Computed values

At the r2SCAN, harmonic level, Ba3Pt8Tl (space group R3m) (element: Tl) shows a root-mean-square displacement of Tl along one axis at 298 K by r2SCAN of 0.125 Å.